Relaxed structures from a DFT study of interstitial H near the interface of SiO2 on relaxed Si0.25Ge0.75(001)

They can include metastable forms and reference structures, such as a clean host or a free molecule. Learned potentials proposed many of the starting structures, and made any amorphous part.

A periodic cell (Ge70H5O72Si66, charge +1), relaxed in r2SCAN:
213
Lattice="11.2212 0 0 0 11.2212 0 0.0683 0.5976 30.4881" pbc="T T T"
O 10.628 5.554 0.056
O 11.063 0.384 0.415
O 5.593 9.238 0.36
Ge 6.713 1.179 0.473
Ge 1.689 7.435 0.451
O 3.718 10.951 0.467
Si 1.156 1.262 0.68
Si 4.809 4.804 0.696
Si 6.714 6.344 0.724
Si 9.652 4.514 0.81
Si 10.054 10.358 0.846
Si 5.943 8.352 1.704
Si 2.877 0.223 1.803
Ge 2.925 5.837 1.845
H 0.896 2.227 1.856
Ge 5.678 2.921 1.907
Ge 0.107 8.632 1.94
Ge 8.323 0.178 2.04
Ge 10.908 3.231 2.345
Ge 8.353 5.713 2.324
Ge 4.168 1.605 3.304
Ge 4.306 7.289 3.266
Ge 7.031 9.824 3.341
Ge 1.574 10 3.321
Ge 1.492 4.519 3.406
Ge 9.863 7.282 3.419
Ge 9.662 1.554 3.567
Ge 7.008 4.179 3.582
Ge 5.572 0.094 4.699
Ge 0.057 0.143 4.763
Si 2.826 3.01 4.755
Ge 0.019 5.847 4.837
Ge 5.576 5.761 4.773
Si 2.919 8.62 4.755
Si 8.474 8.618 4.826
Si 8.412 2.946 5.019
Ge 1.444 1.608 6.147
Ge 7.065 7.171 6.146
Ge 6.979 1.487 6.214
Si 4.187 4.371 6.163
Si 9.855 4.387 6.217
Ge 1.484 7.255 6.167
Si 4.225 9.978 6.165
Si 9.859 9.98 6.174
Ge 5.634 8.597 7.543
Ge 2.847 0.162 7.558
Ge 0.027 2.99 7.58
Ge 5.582 2.971 7.566
Ge 2.829 5.772 7.568
Ge 8.455 5.771 7.59
Ge 0.029 8.617 7.587
Ge 8.463 11.344 7.586
Ge 4.201 1.586 9.022
Ge 9.839 1.578 8.999
Ge 7.047 4.34 8.995
Ge 1.44 4.367 9.011
Ge 4.226 7.2 8.981
Ge 9.831 7.203 9.014
Ge 1.452 9.992 9.02
Ge 7.052 9.953 9.004
Si 2.84 3.001 10.407
Si 8.467 2.973 10.386
Ge 11.216 5.746 10.408
Ge 5.609 5.759 10.386
Si 2.856 8.589 10.394
Si 8.432 8.592 10.4
Ge 5.639 11.382 10.407
Ge 11.241 11.387 10.429
Si 9.803 9.966 11.747
Ge 1.46 1.621 11.808
Ge 7.082 1.604 11.794
Si 9.818 4.332 11.78
Si 4.21 4.372 11.772
Ge 1.45 7.163 11.762
Ge 7.028 7.186 11.775
Si 4.237 9.966 11.758
Ge 8.42 5.727 13.144
Ge 11.177 8.547 13.091
Ge 11.237 3.016 13.223
Ge 5.654 3.059 13.162
Ge 2.822 5.72 13.207
Ge 5.585 8.577 13.19
Ge 2.905 11.391 13.152
Ge 8.481 11.37 13.189
Ge 1.387 9.965 14.416
Ge 4.337 1.611 14.579
Ge 9.837 1.608 14.638
Ge 9.83 7.09 14.553
Ge 4.137 7.191 14.634
Ge 7.08 9.924 14.58
Ge 1.443 4.348 14.732
Ge 6.995 4.468 14.682
Si 8.502 8.529 15.929
Si 2.661 8.602 15.911
Si 2.881 2.876 16.044
Si 8.424 3.03 15.984
Ge 0.078 11.351 15.952
Ge 5.752 11.371 15.997
Ge 11.236 5.822 16.136
Ge 5.561 5.925 16.141
Ge 3.767 10.373 17.029
Si 2.037 0.863 17.122
Si 10.303 9.515 17.104
Si 0.833 7.843 17.246
Si 7.211 1.558 17.332
Si 4.263 4.303 17.381
Si 7.052 7.395 17.43
Ge 9.898 4.214 17.491
H 10.918 3.167 17.964
O 8.427 0.907 18.261
O 7.731 6.278 18.39
Si 5.548 2.673 18.542
O 3.294 5.091 18.493
O 6.482 8.556 18.457
H 3.969 10.015 18.497
O 9.881 9.937 18.643
O 1.858 0.809 18.781
O 1.03 7.721 18.893
O 4.363 1.617 18.978
Si 8.88 5.517 19.23
Si 9.002 11.09 19.363
O 0.887 5.236 19.643
Si 2.923 1.597 19.716
O 2.269 3.054 19.836
Si 2.376 4.636 19.752
O 9.944 6.633 19.761
O 6.24 3.181 19.917
Si 6.644 9.176 19.95
Si 0.326 6.724 19.958
O 7.692 10.401 20.027
O 9.964 0.623 20.449
O 8.16 4.847 20.528
O 5.199 9.704 20.492
Si 6.711 4.279 20.985
O 5.58 5.436 21.023
O 7.148 8.031 21.001
O 3.174 1.008 21.183
O 2.979 5.13 21.157
O 3.962 7.519 21.266
O 0.675 7.182 21.462
Si 4.222 5.983 21.693
Si 4.409 9.001 21.731
Si 10.543 11.468 21.925
O 10.033 9.953 22.147
O 3.114 9.835 22.197
O 0.93 11.456 22.179
O 6.838 3.517 22.391
Si 2.539 11.349 22.366
Si 6.928 8.008 22.609
O 5.525 8.794 22.918
O 9.88 1.239 23.01
Si 0.5 6.909 23.039
O 6.885 6.487 23.145
O 11.005 5.488 23.328
O 4.224 5.825 23.304
O 8.134 8.691 23.397
Si 9.66 9.148 23.484
O 10.744 7.996 23.704
O 3.072 0.655 23.804
O 1.92 6.982 23.792
Si 6.553 3.065 23.908
O 5.159 2.268 24.06
O 7.692 2.007 24.347
Si 9.304 1.963 24.329
O 9.824 3.469 24.328
Si 3.201 6.289 24.47
Si 10.124 5.008 24.594
Si 7.169 5.934 24.644
O 6.568 4.432 24.801
O 8.772 5.863 24.817
O 9.707 10.083 24.768
Si 4.064 1.387 24.855
O 2.792 4.988 25.326
O 3.914 7.369 25.436
O 9.806 1.242 25.696
O 3.165 2.411 25.723
O 6.521 6.993 25.702
O 4.765 11.577 25.911
O 10.984 5.16 25.953
Si 10.237 10.937 25.984
O 0.633 10.827 26.124
Si 3.218 3.868 26.393
Si 5.177 7.586 26.419
O 5.204 9.152 26.844
O 4.661 4.18 27.048
Si 4.527 10.591 27.182
O 9.594 10.325 27.344
O 2.92 10.484 27.405
Si 10.735 5.13 27.534
Si 1.432 11.061 27.511
O 2.203 3.874 27.636
O 4.997 6.712 27.777
O 1.319 1.409 27.867
O 9.234 5.64 27.897
O 10.938 3.618 28.132
Si 5.239 5.161 28.185
O 0.589 6.153 28.206
O 6.807 4.771 28.3
Si 1.16 2.919 28.374
O 5.112 11.163 28.607
Si 10.299 9.787 28.689
O 0.641 10.265 28.689
O 10.339 8.189 28.882
Si 8.077 5.456 29.005
Si 0.202 7.112 29.454
O 4.533 4.951 29.631
H 7.51 2.335 29.748
O 7.549 6.837 29.72
O 9.487 10.427 29.928
O 1.499 2.895 29.968
O 8.695 4.488 30.181
Si 5.233 11.279 30.234
H 2.764 9.065 30.436

A periodic cell (Ge70H5O72Si66, charge +1), relaxed in r2SCAN:
213
Lattice="11.2212 0 0 0 11.2212 0 0.0683 0.5976 30.4881" pbc="T T T"
O 10.914 5.403 0.207
O 11.148 0.342 0.327
O 3.589 11.174 0.404
Ge 6.699 1.198 0.491
Ge 1.766 7.509 0.514
O 5.371 9.337 0.468
Si 4.837 4.823 0.696
H 0.505 5.154 0.698
Si 6.689 6.422 0.695
Si 0.97 1.513 0.807
Si 10.09 10.408 0.817
Si 9.604 4.415 0.966
Si 5.892 8.403 1.713
Si 2.786 0.417 1.791
Ge 5.704 2.955 1.928
Ge 2.96 5.821 1.873
Ge 8.351 0.201 2.034
Ge 0.124 8.694 1.956
Ge 11.046 2.987 2.188
Ge 8.33 5.816 2.295
Ge 4.198 1.622 3.317
Ge 1.469 4.428 3.347
Ge 4.329 7.29 3.294
Ge 7.058 9.834 3.326
Ge 1.617 10.066 3.307
Ge 9.904 7.3 3.419
Ge 9.693 1.562 3.578
Ge 7.052 4.219 3.572
Ge 5.602 0.104 4.691
Si 2.93 8.645 4.742
Ge 0.063 0.134 4.77
Si 2.853 3.013 4.752
Ge 0.048 5.807 4.791
Ge 5.601 5.762 4.788
Si 8.496 8.628 4.821
Si 8.444 2.964 5.005
Ge 1.456 1.613 6.139
Ge 1.493 7.248 6.129
Ge 7.085 7.184 6.147
Ge 7 1.507 6.198
Si 4.195 4.38 6.166
Si 9.877 4.396 6.212
Si 4.246 9.99 6.157
Si 9.872 9.984 6.182
Ge 2.862 0.17 7.55
Ge 5.65 8.609 7.54
Ge 0.046 2.998 7.575
Ge 5.593 2.975 7.561
Ge 2.84 5.788 7.56
Ge 8.474 5.779 7.586
Ge 0.041 8.604 7.572
Ge 8.476 11.36 7.58
Ge 4.214 1.59 9.019
Ge 9.855 1.587 8.995
Ge 7.06 4.346 8.987
Ge 1.456 4.377 9.005
Ge 4.24 7.209 8.976
Ge 9.845 7.205 9.014
Ge 1.466 9.988 9.004
Ge 7.066 9.967 9
Si 2.853 3.006 10.402
Si 8.479 2.979 10.382
Ge 11.229 5.748 10.407
Ge 5.621 5.764 10.379
Si 2.869 8.596 10.39
Si 8.444 8.6 10.395
Ge 0.035 11.387 10.418
Ge 5.649 11.387 10.407
Si 9.816 9.971 11.741
Ge 1.471 1.623 11.801
Ge 7.094 1.609 11.79
Si 9.829 4.337 11.779
Si 4.222 4.377 11.768
Ge 1.462 7.167 11.758
Ge 7.039 7.193 11.77
Si 4.247 9.971 11.758
Ge 8.431 5.733 13.143
Ge 11.188 8.551 13.086
Ge 11.247 3.016 13.219
Ge 5.664 3.062 13.159
Ge 2.833 5.723 13.203
Ge 5.595 8.58 13.19
Ge 2.914 11.394 13.151
Ge 8.492 11.373 13.184
Ge 1.395 9.965 14.416
Ge 4.348 1.614 14.577
Ge 9.847 1.608 14.636
Ge 9.841 7.097 14.554
Ge 4.146 7.192 14.633
Ge 7.093 9.928 14.579
Ge 1.453 4.35 14.728
Ge 7.006 4.468 14.678
Si 8.514 8.534 15.934
Si 2.668 8.601 15.912
Si 2.889 2.875 16.041
Si 8.432 3.027 15.982
Ge 0.086 11.351 15.951
Ge 5.765 11.373 15.996
Ge 11.244 5.824 16.135
Ge 5.571 5.922 16.137
Ge 3.777 10.373 17.022
Si 2.045 0.86 17.119
Si 10.313 9.521 17.116
Si 7.223 1.559 17.339
Si 0.84 7.844 17.254
Si 4.275 4.298 17.377
Si 7.059 7.392 17.426
Ge 9.905 4.212 17.486
H 10.924 3.165 17.961
O 8.431 0.914 18.281
O 7.738 6.281 18.391
Si 5.552 2.666 18.543
O 3.311 5.088 18.492
O 6.481 8.553 18.451
H 3.977 10.017 18.491
O 9.897 9.952 18.656
O 1.867 0.794 18.778
O 1.034 7.712 18.902
O 4.374 1.601 18.974
Si 8.882 5.508 19.228
Si 9.004 11.092 19.381
O 0.895 5.215 19.62
Si 2.933 1.583 19.712
Si 2.386 4.623 19.741
O 2.282 3.041 19.823
O 9.951 6.615 19.768
O 6.224 3.176 19.927
Si 6.641 9.169 19.945
Si 0.334 6.699 19.954
O 7.694 10.388 20.03
O 9.946 0.623 20.488
O 8.156 4.837 20.523
O 5.196 9.698 20.486
Si 6.706 4.277 20.987
O 5.58 5.439 21.029
O 7.137 8.018 20.995
O 3.179 1.002 21.184
O 2.979 5.113 21.152
O 3.945 7.512 21.244
O 0.692 7.121 21.467
Si 4.213 5.981 21.684
Si 4.395 8.991 21.716
Si 10.543 11.459 21.955
O 3.101 9.826 22.184
O 10.067 9.929 22.157
O 0.932 11.47 22.189
O 6.837 3.519 22.397
Si 2.54 11.343 22.366
Si 6.915 8.004 22.602
O 5.504 8.774 22.909
Si 0.486 6.839 23.037
O 9.877 1.202 23.068
O 6.9 6.486 23.149
O 11.005 5.408 23.329
O 4.214 5.839 23.297
O 8.11 8.721 23.379
Si 9.656 9.106 23.47
O 10.682 7.9 23.668
O 3.08 0.632 23.808
O 1.888 6.944 23.823
Si 6.542 3.067 23.911
O 5.167 2.238 24.059
Si 9.304 1.922 24.393
O 7.698 2.04 24.368
O 9.908 3.398 24.47
Si 3.202 6.285 24.477
Si 10.14 4.965 24.621
Si 7.16 5.921 24.646
O 6.516 4.437 24.8
O 8.76 5.785 24.819
O 9.747 9.998 24.778
Si 4.069 1.364 24.86
O 2.837 4.98 25.347
O 3.915 7.38 25.429
O 3.175 2.394 25.724
O 6.526 6.996 25.702
O 9.716 1.14 25.756
O 4.759 11.556 25.926
O 11.006 5.232 25.964
Si 10.216 10.851 26.015
O 0.612 10.817 26.159
Si 3.24 3.845 26.407
Si 5.176 7.585 26.42
O 5.193 9.144 26.88
O 4.682 4.135 27.08
Si 4.51 10.587 27.21
O 9.586 10.165 27.352
O 2.903 10.475 27.422
Si 10.755 5.147 27.54
Si 1.412 11.043 27.547
O 2.203 3.845 27.628
O 4.993 6.687 27.763
O 1.278 1.383 27.92
O 9.271 5.696 27.915
O 10.945 3.634 28.119
Si 5.26 5.146 28.19
O 0.619 6.16 28.24
O 6.841 4.794 28.311
Si 1.161 2.91 28.401
O 5.074 11.179 28.636
Si 10.284 9.725 28.733
O 0.631 10.172 28.686
Si 8.099 5.51 29.008
O 10.318 8.127 29.062
Si 0.336 7.165 29.461
O 4.559 4.948 29.638
O 7.558 6.888 29.705
H 7.478 2.359 29.752
O 9.476 10.43 29.932
O 1.502 2.959 29.978
O 8.772 4.564 30.173
Si 5.118 11.371 30.265
H 2.839 9.085 30.41

A periodic cell (Ge70H5O72Si66, charge +1), relaxed in r2SCAN:
213
Lattice="11.2212 0 0 0 11.2212 0 0.0683 0.5976 30.4881" pbc="T T T"
H 0.455 4.536 -0.003
O 10.967 5.212 0.049
O 11.151 0.363 0.323
O 3.584 11.213 0.374
Ge 6.71 1.194 0.489
Ge 1.76 7.459 0.533
O 5.34 9.349 0.488
Si 4.851 4.824 0.702
Si 6.696 6.435 0.69
Si 0.946 1.547 0.83
Si 10.103 10.415 0.814
Si 9.62 4.412 0.951
Si 5.886 8.408 1.716
Si 2.791 0.446 1.771
Ge 5.729 2.959 1.926
Ge 2.968 5.804 1.886
Ge 8.359 0.198 2.035
Ge 0.136 8.694 1.95
Ge 11.027 2.997 2.234
Ge 8.374 5.855 2.264
Ge 4.209 1.634 3.311
Ge 4.337 7.282 3.293
Ge 7.063 9.834 3.325
Ge 1.633 10.077 3.289
Ge 1.478 4.429 3.353
Ge 9.924 7.319 3.431
Ge 7.097 4.235 3.545
Ge 9.688 1.549 3.597
Ge 5.607 0.11 4.686
Si 2.942 8.652 4.733
Ge 0.077 0.129 4.77
Si 2.861 3.017 4.754
Ge 0.062 5.813 4.794
Ge 5.629 5.764 4.775
Si 8.503 8.636 4.826
Si 8.451 2.971 5.008
Ge 1.468 1.613 6.139
Ge 7.097 7.186 6.148
Ge 1.504 7.259 6.127
Ge 7.002 1.516 6.197
Si 4.215 4.384 6.156
Si 9.889 4.401 6.213
Si 4.255 9.993 6.154
Si 9.882 9.988 6.185
Ge 5.658 8.612 7.537
Ge 8.484 0.149 7.577
Ge 2.87 0.17 7.55
Ge 0.057 3.001 7.574
Ge 5.599 2.979 7.563
Ge 2.857 5.795 7.55
Ge 8.484 5.781 7.587
Ge 0.049 8.607 7.575
Ge 4.22 1.592 9.019
Ge 9.863 1.593 8.994
Ge 7.068 4.349 8.987
Ge 1.47 4.382 8.998
Ge 4.249 7.214 8.975
Ge 9.854 7.208 9.016
Ge 1.473 9.991 9.006
Ge 7.074 9.972 8.996
Si 2.859 3.01 10.4
Si 8.486 2.983 10.382
Ge 11.239 5.75 10.404
Ge 5.628 5.768 10.379
Si 2.876 8.597 10.391
Si 8.451 8.604 10.393
Ge 0.041 11.391 10.418
Ge 5.657 11.389 10.405
Si 9.822 9.974 11.741
Ge 1.477 1.627 11.8
Ge 7.101 1.611 11.79
Si 9.837 4.341 11.777
Si 4.228 4.38 11.767
Ge 1.468 7.169 11.759
Ge 7.046 7.197 11.769
Si 4.254 9.973 11.757
Ge 8.438 5.738 13.14
Ge 11.191 8.553 13.087
Ge 2.918 11.396 13.149
Ge 0.03 3.019 13.219
Ge 5.669 3.064 13.157
Ge 2.838 5.724 13.204
Ge 5.6 8.582 13.19
Ge 8.497 11.375 13.185
Ge 1.399 9.968 14.415
Ge 4.352 1.616 14.575
Ge 9.851 1.61 14.636
Ge 9.843 7.101 14.556
Ge 4.15 7.193 14.633
Ge 7.098 9.929 14.58
Ge 1.455 4.353 14.728
Ge 7.012 4.472 14.674
Si 8.514 8.536 15.938
Si 2.671 8.602 15.911
Si 2.89 2.875 16.038
Si 8.434 3.03 15.98
Ge 0.088 11.352 15.951
Ge 5.768 11.376 15.995
Ge 11.246 5.826 16.137
Ge 5.577 5.922 16.135
Ge 3.781 10.375 17.021
Si 2.048 0.861 17.118
Si 10.313 9.524 17.119
Si 7.225 1.563 17.338
Si 0.841 7.848 17.253
Si 4.279 4.295 17.37
Si 7.058 7.393 17.432
Ge 9.904 4.213 17.486
H 10.922 3.165 17.96
O 8.438 0.923 18.28
O 7.737 6.28 18.397
Si 5.551 2.665 18.542
O 3.318 5.093 18.483
O 6.477 8.548 18.462
H 3.981 10.018 18.489
O 9.895 9.957 18.659
O 1.87 0.793 18.778
O 1.035 7.715 18.902
O 4.379 1.595 18.984
Si 8.881 5.506 19.231
Si 8.999 11.097 19.381
O 0.897 5.211 19.597
Si 2.934 1.583 19.713
Si 2.39 4.626 19.727
O 2.289 3.044 19.811
O 9.952 6.611 19.768
O 6.22 3.189 19.922
Si 0.336 6.691 19.945
Si 6.634 9.177 19.95
O 7.681 10.402 20.022
O 9.934 0.62 20.499
O 8.154 4.841 20.53
O 5.186 9.704 20.489
Si 6.7 4.285 20.986
O 5.578 5.45 21.033
O 7.139 8.045 21.015
O 2.977 5.119 21.139
O 3.163 1.01 21.192
O 3.941 7.519 21.257
O 0.704 7.092 21.461
Si 4.206 5.986 21.684
Si 4.385 9.002 21.722
Si 10.525 11.447 21.965
O 3.085 9.832 22.183
O 10.067 9.911 22.156
O 0.914 11.477 22.201
O 6.819 3.521 22.396
Si 2.523 11.348 22.37
Si 6.907 8.034 22.621
O 5.492 8.799 22.919
Si 0.466 6.793 23.023
O 9.841 1.173 23.084
O 6.886 6.511 23.154
O 10.984 5.356 23.298
O 4.195 5.831 23.297
O 8.093 8.757 23.412
Si 9.657 9.086 23.47
O 10.633 7.836 23.631
O 3.06 0.631 23.816
O 1.854 6.905 23.836
Si 6.511 3.072 23.908
O 5.137 2.242 24.06
Si 9.269 1.898 24.408
O 7.667 2.048 24.372
O 9.905 3.361 24.501
Si 3.183 6.268 24.482
Si 10.119 4.937 24.599
Si 7.138 5.921 24.642
O 6.474 4.445 24.791
O 8.736 5.749 24.798
O 9.84 9.954 24.785
Si 4.053 1.357 24.867
O 2.838 4.963 25.36
O 3.898 7.371 25.424
O 3.161 2.377 25.749
O 6.514 6.994 25.705
O 9.644 1.093 25.768
O 10.99 5.253 25.928
O 4.753 11.547 25.923
Si 10.219 10.833 26.033
O 0.61 10.894 26.204
Si 3.245 3.832 26.423
Si 5.158 7.578 26.418
O 5.173 9.136 26.881
O 4.691 4.117 27.087
Si 4.508 10.586 27.215
O 9.601 10.108 27.356
O 2.901 10.491 27.445
Si 10.754 5.174 27.504
Si 1.414 11.06 27.596
O 2.222 3.842 27.658
O 4.974 6.676 27.757
O 9.278 5.703 27.926
O 1.299 1.388 28.035
O 10.947 3.656 28.076
Si 5.263 5.14 28.19
O 0.641 6.191 28.172
O 6.847 4.8 28.295
Si 1.15 2.936 28.42
O 5.09 11.174 28.634
O 0.635 10.148 28.703
Si 10.29 9.695 28.751
Si 8.098 5.508 29.012
O 10.323 8.101 29.113
Si 0.357 7.135 29.45
O 4.573 4.944 29.643
H 7.488 2.345 29.745
O 7.553 6.894 29.694
O 9.484 10.431 29.932
O 1.399 3.089 30.018
O 8.727 4.553 30.194
Si 5.118 11.379 30.263
H 2.81 9.057 30.42

A periodic cell (Ge70H5O72Si66, charge -1), relaxed in r2SCAN:
213
Lattice="11.2212 0 0 0 11.2212 0 0.0683 0.5976 30.4881" pbc="T T T"
O 10.518 5.632 0.057
O 11.113 0.295 0.385
H 1.935 4.468 0.396
Ge 6.668 1.165 0.531
Ge 1.639 7.469 0.466
O 5.336 9.285 0.488
O 3.561 11.137 0.461
Si 4.842 4.803 0.677
Si 6.685 6.392 0.712
Si 0.951 1.468 0.819
Si 9.644 4.517 0.865
Si 10.063 10.353 0.864
Ge 2.641 5.455 1.413
Si 2.749 0.384 1.843
Si 5.807 8.33 1.756
Ge 5.684 2.948 1.953
Ge 0.103 8.648 1.996
Ge 8.322 0.167 2.062
Ge 11.042 3.046 2.101
Ge 8.31 5.746 2.313
Ge 4.131 7.128 3.181
Ge 4.17 1.618 3.341
Ge 1.445 4.413 3.337
Ge 7.011 9.793 3.321
Ge 1.599 10.025 3.347
Ge 9.854 7.266 3.431
Ge 9.701 1.605 3.503
Ge 7.016 4.211 3.612
Ge 0.039 0.154 4.744
Ge 5.54 5.792 4.747
Si 2.97 8.609 4.729
Ge 5.58 11.304 4.695
Si 2.827 3.029 4.764
Ge 0.042 5.797 4.79
Si 8.466 8.616 4.827
Si 8.447 2.95 4.992
Ge 1.442 1.609 6.138
Ge 7.055 7.159 6.135
Ge 1.491 7.253 6.115
Ge 6.997 1.496 6.185
Si 4.195 4.385 6.162
Si 9.87 4.391 6.21
Si 4.219 9.98 6.167
Si 9.855 9.99 6.164
Ge 5.594 2.975 7.549
Ge 5.638 8.601 7.534
Ge 2.854 0.176 7.553
Ge 0.037 2.995 7.576
Ge 2.826 5.786 7.553
Ge 8.465 5.777 7.58
Ge 0.035 8.608 7.555
Ge 8.464 11.354 7.578
Ge 4.21 1.599 9.017
Ge 9.844 1.585 8.993
Ge 7.058 4.342 8.985
Ge 1.45 4.376 9.005
Ge 4.227 7.207 8.973
Ge 9.839 7.21 9.005
Ge 1.457 9.988 9
Ge 7.056 9.958 8.997
Si 2.853 3.015 10.406
Si 8.475 2.98 10.386
Ge 5.614 5.762 10.374
Ge 11.223 5.753 10.404
Si 2.861 8.597 10.39
Si 8.441 8.6 10.395
Ge 0.027 11.386 10.416
Ge 5.642 11.388 10.402
Si 9.812 9.973 11.745
Ge 1.468 1.625 11.796
Ge 7.088 1.608 11.791
Si 9.827 4.34 11.779
Si 4.219 4.384 11.775
Ge 1.458 7.168 11.759
Ge 7.034 7.191 11.767
Si 4.243 9.974 11.757
Ge 8.426 5.734 13.145
Ge 11.188 8.555 13.09
Ge 11.248 3.02 13.22
Ge 5.662 3.065 13.164
Ge 2.832 5.731 13.212
Ge 5.593 8.582 13.188
Ge 2.91 11.399 13.152
Ge 8.489 11.377 13.189
Ge 1.396 9.971 14.422
Ge 4.343 1.62 14.583
Ge 9.848 1.614 14.639
Ge 9.84 7.099 14.553
Ge 4.146 7.201 14.641
Ge 7.09 9.929 14.581
Ge 1.454 4.353 14.732
Ge 7.003 4.471 14.687
Si 8.515 8.536 15.934
Si 2.669 8.609 15.922
Si 8.434 3.032 15.992
Ge 0.09 11.36 15.96
Ge 5.761 11.376 16
Si 2.889 2.885 16.056
Ge 11.246 5.83 16.139
Ge 5.569 5.934 16.15
Ge 3.775 10.383 17.039
Si 2.046 0.872 17.135
Si 10.317 9.521 17.11
Si 7.221 1.559 17.34
Si 0.842 7.847 17.259
Si 4.271 4.313 17.394
Si 7.068 7.399 17.433
Ge 9.906 4.223 17.496
H 10.926 3.182 17.986
O 8.425 0.909 18.29
O 7.742 6.291 18.41
Si 5.562 2.684 18.544
O 3.307 5.088 18.528
O 6.503 8.566 18.464
H 3.975 10.029 18.509
O 9.898 9.941 18.654
O 1.871 0.818 18.8
O 1.037 7.725 18.911
O 4.375 1.634 18.994
Si 8.893 5.521 19.241
Si 9.021 11.091 19.378
Si 2.938 1.603 19.733
O 0.903 5.247 19.689
Si 2.389 4.639 19.786
O 9.954 6.635 19.783
O 2.275 3.055 19.876
O 6.259 3.187 19.92
Si 0.335 6.737 19.984
Si 6.67 9.169 19.96
O 7.724 10.388 20.058
O 9.992 0.628 20.456
O 8.173 4.852 20.542
O 5.227 9.7 20.506
Si 6.728 4.275 20.999
O 5.591 5.425 21.05
O 7.161 8.007 21
O 3.205 1.005 21.195
O 2.993 5.128 21.193
O 3.985 7.513 21.279
O 0.67 7.217 21.486
Si 4.239 5.98 21.725
Si 4.439 8.993 21.744
Si 10.578 11.488 21.935
O 3.145 9.831 22.206
O 10.042 9.987 22.174
O 0.967 11.449 22.183
O 6.857 3.5 22.397
Si 2.576 11.346 22.384
Si 6.954 7.981 22.611
O 5.559 8.779 22.925
O 9.944 1.289 23.006
Si 0.521 6.96 23.073
O 6.912 6.465 23.156
O 4.244 5.837 23.336
O 11.014 5.551 23.372
O 8.174 8.653 23.378
Si 9.671 9.18 23.512
O 3.118 0.643 23.818
O 1.956 7.016 23.792
O 10.803 8.075 23.751
Si 6.594 3.055 23.922
O 5.218 2.231 24.076
O 7.749 2.009 24.347
Si 9.362 1.996 24.336
O 9.849 3.512 24.325
Si 3.219 6.317 24.502
Si 10.152 5.043 24.644
Si 7.191 5.937 24.672
O 6.609 4.425 24.807
O 9.616 10.13 24.783
Si 4.096 1.388 24.882
O 8.792 5.891 24.858
O 2.791 5.027 25.357
O 3.933 7.406 25.45
O 9.876 1.277 25.691
O 3.187 2.456 25.669
O 6.525 7.009 25.699
O 11.019 5.169 25.991
Si 10.224 10.95 25.998
O 4.765 11.595 25.969
O 0.61 10.741 26.09
Si 3.24 3.885 26.403
Si 5.192 7.601 26.452
O 5.222 9.166 26.883
O 4.705 4.189 27.004
Si 4.507 10.591 27.238
O 2.897 10.434 27.361
O 9.562 10.394 27.365
Si 1.416 11.038 27.476
Si 10.781 5.118 27.587
O 1.319 1.405 27.7
O 2.246 3.848 27.651
O 5.015 6.694 27.78
O 9.28 5.628 27.922
O 10.985 3.595 28.139
O 6.886 4.787 28.208
Si 5.309 5.138 28.164
O 0.618 6.145 28.261
Si 1.201 2.863 28.372
Si 10.283 9.797 28.691
O 0.619 10.29 28.669
O 5.022 11.165 28.676
O 10.326 8.192 28.768
Si 8.108 5.459 29.024
Si 0.162 7.148 29.467
O 4.665 4.859 29.608
O 7.536 6.838 29.704
H 7.417 2.311 29.768
O 1.57 2.728 29.921
O 9.483 10.371 29.96
O 8.684 4.49 30.208
Si 5.087 11.331 30.323
H 2.727 9.092 30.466
